Computed values

Within r²SCAN, 30° Shockley partial dislocation with an Au interstitial in Si (#227) (Burgers vector 1/6⟨112⟩, line along ⟨110⟩, glide plane (111), core structure: glide set, with its core atoms paired along the line, one defect per 15.4 Å of line) is found to have a shortest interatomic distance from Au in the bulk crystal (charge state +1) of 2.45 Å and a Löwdin charge of Au in the bulk, charge state +1 of 0.77 e.

Within r²SCAN, gold on the germanium site at the undissociated screw dislocation in Ge (#227) (Burgers vector 1/2⟨110⟩, line along ⟨110⟩, core structure: glide set, reconstructed with a double period, one defect per 16.1 Å of line) is found to have a shortest interatomic distance from Au in the bulk crystal (charge state -1) of 2.45 Å and a Löwdin charge of Au in the bulk, charge state -1 of 0.72 e.